DFT results

| crystal | case | functional | remark | result |
|---|---|---|---|---|
| near-interface H interstitial in Si$_3$N$_4$/Si(111) | 0.8 Å from interface 2 in a-Si$_3$N$_4$, bonded to 1 N for q = +1 and to 1 Si for q = -1 | r²SCAN | one site in one model; the H stays a proton, with its electrons on the stack's own atoms; the same calculation in HSE06 missed its lab check | transition level above valence band of Si (+1/0) 0.27 eV; transition level above valence band of Si (0/-1) 0.50 eV |
| near-interface O interstitial in Si$_2$N$_2$O/Si(001) | 4.4 Å deep in the amorphous Si$_2$N$_2$O measured from interface #1, number of Si bonds 2 for charge 0 e and 3 for charge -2 e | r²SCAN | one site in one model; one charge is only metastable; includes a wider rearrangement of the stack; the same calculation in HSE06 missed its lab check | transition level above valence band of Si (0/-1) 2.26 eV |
| near-interface O interstitial in HfSiO$_4$/Si(001) | 0.8 Å into the amorphous HfSiO4 from interface 2, the lower (001) face of Si against HfSiO4, bonded to 2 Hf at charge 0, bonded to 1 Hf + 1 Si at charge -2 | HSE06 | one site in one model; includes a wider rearrangement of the stack; the defect moves or rebonds away from this site; its depth differs with its charge; this method missed its lab check | transition level above valence band of Si (0/-2) 0.61 eV; transition level below conduction band of Si (0/-2) 0.52 eV; transition level above valence band of amorphous HfSiO4 (0/-2) 3.87 eV; transition level below conduction band of amorphous HfSiO4 (0/-2) 2.03 eV |
| Si-site P complexed with H in the vicinity of the Si(001)–Si$_4$O$_5$N$_2$ interface | at a depth of 3.5 Å in the Si from interface 1 | r²SCAN | one site in one model; one charge is only metastable; its depth differs with its charge; the same calculation in HSE06 missed its lab check | transition level above valence band of Si (+1/0) -0.29 eV |
| near-interface V_Si in the Si(001)/SiO$_2$ system, interface model 3 | 3.4 Å on the Si side of interface 1, site bonded to 4 Si atoms | TASK | one site in one model; one charge is only metastable; includes a wider rearrangement of the stack; the same calculation in HSE06 missed its lab check | transition level above valence band of Si (-1/-2) 1.17 eV |
| interstitial O near the interface of HfO2 on Si(001) | 0.7 Å into the Si from interface 1, the upper (001) face of Si against HfO2, bonded to 2 Hf + 1 Si at charge 0, bonded to 3 Hf at charge -2 | HSE06 | one site in one model; a metastable level; includes a wider rearrangement of the stack; its rebonding leaves an atom further out short of a bond; not converged with the cell's size; its depth differs with its charge; this method missed its lab check | transition level above valence band of Si (-1/-2) 0.45 eV; transition level below conduction band of Si (-1/-2) 0.68 eV; transition level above valence band of amorphous HfO2 (-1/-2) 2.66 eV; transition level below conduction band of amorphous HfO2 (-1/-2) 2.89 eV |
| interstitial H near the interface of Hf0.5Zr0.5O2/SiO2 on Si(001) | 2.3 Å into the amorphous Hf0.5Zr0.5O2 from interface 2, the first interface of SiO2 with Hf0.5Zr0.5O2, bonded to 1 O at charge +1, bonded to 2 Hf at charge -1 | TASK | one site in one model; one charge is only metastable; the glass itself may hold the carrier; includes a wider rearrangement of the stack; the H stays a proton, with its electrons on the stack's own atoms; not converged with the cell's size; the same calculation in HSE06 missed its lab check | transition level above valence band of Si (+1/0) 1.28 eV |